Calculated properties

We ran HSE03+SOC on Sc4Se3STe2 (C2) (+2% biaxial strain in the (010) plane) and found that its cell volume per atom is 27.2 Å³ per atom.
We ran SevenNet-0 (machine-learned potential) on BaMgAlSn2 (I-4m2, no. 119) and found that its cell volume per atom is 29.1 Å³ per atom.
We ran r²SCAN+D3(BJ) on K2NaLiSSe (Pmm2) (+0.5% biaxial strain in the (100) plane) (remark: without LO-TO splitting) and found that its ω_max(Γ) is 309 cm^-1.
We ran HSE on CdPbAs2 (P-4m2) (on the lattice of CdSnAs2) and found that its electronic DOS in a window of about ±0.2 eV centered on the Fermi energy is 0.051 states/eV per atom.
We ran HSE on TaWAl (Fmm2, no. 42) and found that its E_form is -0.13 eV per atom.
When ordered Zn0.4Cd0.6Te (I-4m2, no. 119) is calculated with r²SCAN, the E_form is -0.55 eV per atom.
We ran HSE on Ta4W (R-3m, no. 166) and found that its cell volume per atom is 17.6 Å³ per atom.
When InSnSb (P63mc, no. 186) (+2.4% uniaxial strain along [0001]) is calculated with HSEsol+SOC, the cell volume per atom is 28.7 Å³ per atom.